Computed values

| Crystal | Case | Functional | Remark | Result |
|---|---|---|---|---|
| low-k organosilicate glass (SiCOH) with a 2:3 CH3:Si ratio (Si27C18O45H54 supercell) | one NO molecule | rev-vdW-DF2 on r²SCAN+rVV10 geometries | not checked against measurements; the glass is a bond-switching model; the search can miss sites where the gas takes an electron or reacts; in some cells one of the path's saddles is unconfirmed, so the barrier may be too low, or the top is approximate, as no saddle converged, or what the saddle joins is unconfirmed | barrier to permeation (highest point of the easiest path through the glass, relative to the free gas, median over 5 cells) 0.16 eV |
| glassy Si4O5N2 | one Ne atom, at one supercell's bottleneck, ringed by 7 Si, 3 N and 4 O atoms and centred 2.2 Å from the nearest atom of the empty host, with a closest Ne–O contact of 2.40 Å | r²SCAN+rVV10 | not checked against measurements; a learned potential made the glass | barrier to permeation (highest point of the easiest path through the glass, relative to the free gas) 0.29 eV; barrier to diffusion (highest point of the easiest path through the glass, relative to the lowest site) 0.45 eV; zero-point correction to the barrier to permeation 0.03 eV |
| amorphous SiO2 of low density | one HF molecule, at one cell's bottleneck, in a ring of 13 Si and 13 O atoms, centred 2.92 Å from the nearest atom of the undisturbed glass, closest contact H to O 2.60 Å | r²SCAN on r²SCAN+rVV10 geometries | not checked against measurements; the glass is a bond-switching model; a lower path may be missing | barrier to permeation (highest point of the easiest path through the glass, relative to the free gas) -0.13 eV; barrier to diffusion (highest point of the easiest path through the glass, relative to the lowest site) 0.25 eV |
| amorphous SiOCN with 11% H (modelled as Si40O40N18C10H14) | one CO2 molecule, at one cell's bottleneck, in a ring of 8 Si, 2 C, 1 N and 5 O atoms, centred 1.86 Å from the nearest atom of the undisturbed glass, closest contact C to H 2.35 Å | r²SCAN on r²SCAN+rVV10 geometries | not checked against measurements; the glass is a bond-switching model; for the intact gas, which may also react with the glass | barrier to permeation (highest point of the easiest path through the glass, relative to the free gas) 1.41 eV; barrier to diffusion (highest point of the easiest path through the glass, relative to the lowest site) 1.71 eV |
| silicon oxycarbide (amorphous, 9 at% C, 0 at% H, model formula Si42C10O64) | one HF molecule, at one cell's limiting aperture, a ring window of 9 Si and 9 O atoms, centered 2.42 Å from the closest atom of the undeformed glass, nearest contact H–O 1.57 Å | r²SCAN+rVV10 | not checked against measurements; the glass is a bond-switching model; for the intact gas, which may also react with the glass | barrier to permeation (highest point of the easiest path through the glass, relative to the free gas) -0.22 eV; barrier to diffusion (highest point of the easiest path through the glass, relative to the lowest site) 0.38 eV; zero-point correction to the barrier to permeation 0.07 eV |
| a-SiN:H ([H] = 20 at.%, cell composition Si44N62H26) | one NO molecule, at the migration bottleneck of one model cell, inside a ring containing 9 Si and 9 N, centre 1.69 Å from the nearest atom of the guest-free glass, minimum guest–host distance 1.93 Å (O–H) | rev-vdW-DF2 on r²SCAN+rVV10 geometries | not checked against measurements; the glass is a bond-switching model; the search can miss sites where the gas takes an electron or reacts; for the intact gas, which may also react with the glass | barrier to permeation (highest point of the easiest path through the glass, relative to the free gas) 0.62 eV |
| non-crystalline SiC hydrogenated to 42 at.% H (cell formula Si40C44H60) | one Xe atom, single-cell bottleneck, center-to-nearest-atom distance 1.59 Å in the pristine glass, closest approach 2.15 Å between Xe and H | r²SCAN+rVV10 | not checked against measurements; the glass is a bond-switching model | barrier to permeation (highest point of the easiest path through the glass, relative to the free gas) 2.96 eV; barrier to diffusion (highest point of the easiest path through the glass, relative to the lowest site) 2.36 eV; zero-point correction to the barrier to permeation 0.02 eV |
| amorphous SiCN:H dielectric whose H atomic fraction is 39% (represented by Si36N22C28H54) | one CO2 molecule, at the bottleneck in one glass model, encircled by 13 Si, 10 C and 3 N atoms, centred 1.98 Å from the closest atom of the undistorted host, tightest contact 2.27 Å from guest O to host H | PBE0-D3(BJ) on r²SCAN+rVV10 geometries | not checked against measurements; the glass is a bond-switching model; for the intact gas, which may also react with the glass | barrier to permeation (highest point of the easiest path through the glass, relative to the free gas) 0.22 eV; barrier to diffusion (highest point of the easiest path through the glass, relative to the lowest site) 0.65 eV |
| organosilicate glass (SiCOH) with CH3/Si = 1 (Si22C22O33H66 model) | one CO molecule, single-cell bottleneck, center-to-nearest-atom distance 1.5 Å in the pristine glass, closest approach 2.38 Å between O and H | r²SCAN on r²SCAN+rVV10 geometries | not checked against measurements; the glass is a bond-switching model | barrier to permeation (highest point of the easiest path through the glass, relative to the free gas) 0.65 eV; barrier to diffusion (highest point of the easiest path through the glass, relative to the lowest site) 0.64 eV |
| a-SiOₓ (x = 1.5, Si44O66 model) | one H2 molecule, at one cell's limiting aperture, a ring window of 7 Si and 7 O atoms, centered 2.29 Å from the closest atom of the undeformed glass, nearest contact H–O 2.36 Å | r²SCAN+rVV10 | not checked against measurements; the glass is a bond-switching model | barrier to permeation (highest point of the easiest path through the glass, relative to the free gas) 0.30 eV; barrier to diffusion (highest point of the easiest path through the glass, relative to the lowest site) 0.44 eV; zero-point correction to the barrier to permeation 0.10 eV |
| BPSG oxide with atomic ratios B/Si = 3/14 and P/Si = 2/14 (simulation cell Si28B6P4O75) | one CO2 molecule, in the ring of 5 Si, 3 B, 1 P and 9 O atoms forming one cell's bottleneck, centered 1.69 Å from the closest atom of the undeformed glass, with a closest contact of 2.37 Å between C and O | r²SCAN on r²SCAN+rVV10 geometries | not checked against measurements; the glass is a bond-switching model | barrier to permeation (highest point of the easiest path through the glass, relative to the free gas) 1.61 eV; barrier to diffusion (highest point of the easiest path through the glass, relative to the lowest site) 1.75 eV |
| low-k organosilicate glass (SiCOH) with a 1:3 CH3:Si ratio (Si30C10O55H30 supercell) | one HF molecule, single-cell bottleneck, center-to-nearest-atom distance 2.55 Å in the pristine glass, closest approach 2.01 Å between H and O | r²SCAN+rVV10 | not checked against measurements; the glass is a bond-switching model; a lower path may be missing | barrier to permeation (highest point of the easiest path through the glass, relative to the free gas) -0.24 eV; barrier to diffusion (highest point of the easiest path through the glass, relative to the lowest site) 0.37 eV; zero-point correction to the barrier to permeation 0.04 eV |
| P2O5-SiO2 glass with an atomic ratio Si:P of 8:1 (model composition Si32P4O74) | one Ne atom, at one supercell's bottleneck, ringed by 10 Si, 1 P and 11 O atoms and centred 2.21 Å from the nearest atom of the empty host, with a closest Ne–O contact of 2.41 Å | r²SCAN on r²SCAN+rVV10 geometries | not checked against measurements; the glass is a bond-switching model | barrier to permeation (highest point of the easiest path through the glass, relative to the free gas) 0.38 eV; barrier to diffusion (highest point of the easiest path through the glass, relative to the lowest site) 0.44 eV |
| amorphous H12Si108 (a-Si:H, 10 at.% H) | one H2 molecule, site: one cell's bottleneck, ring: 12 Si, center to nearest atom of undisturbed glass: 1.46 Å, shortest contact: H–H 1.70 Å | r²SCAN+rVV10 | not checked against measurements; a learned potential made the glass; for the intact gas, which may also react with the glass | barrier to permeation (highest point of the easiest path through the glass, relative to the free gas) 1.03 eV; barrier to diffusion (highest point of the easiest path through the glass, relative to the lowest site) 1.02 eV; zero-point correction to the barrier to permeation 0.12 eV |
| OSG (SiCOH) with a Si-CH2-Si to Si-O-Si ratio of 1:3 (Si32C16O48H32 cell) | one N2 molecule | r²SCAN+rVV10 | not checked against measurements; the glass is a bond-switching model; in some cells the top is approximate, as no saddle converged | barrier to permeation (highest point of the easiest path through the glass, relative to the free gas, median over 5 cells) 0.53 eV; barrier to permeation with zero-point energy (highest point of the easiest path through the glass, relative to the free gas, median over 5 cells) 0.57 eV; barrier to diffusion (highest point of the easiest path through the glass, relative to the lowest site, median over 5 cells) 0.79 eV; barrier to diffusion with zero-point energy (highest point of the easiest path through the glass, relative to the lowest site, median over 5 cells) 0.81 eV |
| amorphous Si2N2O | one Ar atom | PBE0-D3(BJ) on r²SCAN+rVV10 geometries | not checked against measurements; a learned potential made the glass | barrier to permeation (highest point of the easiest path through the glass, relative to the free gas, median over 5 cells) 4.76 eV |